Computed values

Q: What does the study of doping limits (r2SCAN+rVV10, against HSE06's band edges) give for CsAlTe2 (I-42d)?
A: The E$_F$ − E$_V$ at the p-type doping limit is -0.26 eV and the n-type pinning energy below the CBM is 0.63 eV.

Task: estimate the the study of doping limits (r2SCAN+rVV10, against HSE06's band edges) result for orthorhombic SrNdSbS$_4$ (Pnma, no. 62).
Answer: E$_F$ − E$_V$ at the p-type doping limit 0.68 eV, n-type pinning energy below the CBM 0.88 eV and minimum of the electron and hole doping limits 0.68 eV